HSE06+D3(BJ) predicts that an ultrathin sheet of monoclinic gold(I) iodide (AuI) in #12 (2 monolayers) has an electron affinity (EA) of 3.02 eV.
r2SCAN meta-GGA gives the (112̄0) surface of rhombohedral Cs₄ZnAs₂ in #166 (thickness t = 9.2 Å) an electron affinity (EA) of 1.79 eV.
r2SCAN meta-GGA predicts that the (112̄0) surface of rhombohedral Na₃SmBr₆ in #148 (thickness t = 3.7 Å) has an electron affinity (EA) of 5.91 eV.
GGA-PBEsol predicts that the (001) surface of tetragonal SrH₄N₂ in #141 (thickness t = 5.5 Å) has an electron affinity (EA) of 1.65 eV.
PBEsol+D3(BJ) gives the (100) surface of monoclinic AgIBr₂ in #12 (thickness t = 3.7 Å) an electron affinity (EA) of 4.71 eV.
HSE06 hybrid DFT predicts that the (010) surface of orthorhombic RbLiO in #62 (thickness t = 8.7 Å) has an electron affinity (EA) of 0.95 eV.
HSE06+D3 predicts that an ultrathin sheet of monoclinic TeAsI in #11 (1L) has an electron affinity (EA) of 4.21 eV.
GGA-PBEsol predicts that the (010) surface of baddeleyite-type titanium dioxide (thickness t = 9.7 Å) has an electron affinity (EA) of 2.18 eV. When TiO2 (rutile, P42/mnm) is measured, the electron affinity is 3.9 eV (approximate).